First-principles data

- cubic BAs [F-43m], Sb on As's site, neutral: hybrid DFT (HSE06) Sb-B bond length (4 nearest B atoms) 2.19 Å, radial force constant k_r between Sb and each of its 4 nearest B neighbours 10.6 eV/Å²
- zinc-blende BP [F-43m], Sb on P's site, neutral: hybrid DFT (HSE06) Sb-B bond length (4 nearest B atoms) 2.15 Å, radial force constant k_r between Sb and each of its 4 nearest B neighbours 12.3 eV/Å²